Q: What does G0W0@ωB97X-D3(BJ)//ωB97X-D3(BJ) give for gaseous AlH2(NEtMe2) (name: (ethyldimethylamine)dihydridoaluminium) (remark: not checked against measurements)?
A: The binding energy of occupied level 13 counted down from the HOMO, degenerate levels counted once is 15.0 eV, the binding energy of occupied level 14 counted down from the HOMO, degenerate levels counted once is 15.7 eV, the binding energy of occupied level 15 counted down from the HOMO, degenerate levels counted once is 16.5 eV, the binding energy of occupied level 16 counted down from the HOMO, degenerate levels counted once is 17.2 eV, the binding energy of occupied level 17 counted down from the HOMO, degenerate levels counted once is 17.6 eV and the binding energy of occupied level 18 counted down from the HOMO, degenerate levels counted once is 20.3 eV.